Calculated properties

Crystal	Method	Remark	Common logarithm of the desorption rate coefficient k$_{des}$ in s⁻¹ at 200 °C	Common logarithm of the desorption rate coefficient k$_{des}$ in s⁻¹ at 300 °C	Common logarithm of the desorption rate coefficient k$_{des}$ in s⁻¹ at 400 °C
CH$_2$CHCHCCH$_2$_ads on molybdenum (111)	detailed balance with unit sticking on RPBE//rev-vdW-DF2	the same calculation in rev-vdW-DF2 missed its lab check on binding energies	-4.1	-0.1	2.7
SiI$_3$CH$_3$* on tetragonal MoSi$_2$(110) (Mo/Si termination)	detailed balance with unit sticking on r²SCAN+rVV10//rev-vdW-DF2	the same calculation in rev-vdW-DF2 missed its lab check on binding energies	-11.5	-6.5	-3.0